First-principles data

r2SCAN+rVV10 gives GeMgRb₂S₄ in C2 an energy of formation of -1.23 eV per atom.